Calculated properties

| formula | symmetry | theory | V_zz at the B nucleus [×10²¹ V/m²] | asymmetry parameter η of the B EFG tensor | B quadrupolar coupling magnitude [MHz] | highest zero-field quadrupole resonance frequency of the B nuclei [MHz] |
|---|---|---|---|---|---|---|
| W2Ru5AlB2 | P4/mbm | r2SCAN | -0.25 | 0.98 | 0.241 | 0.138 |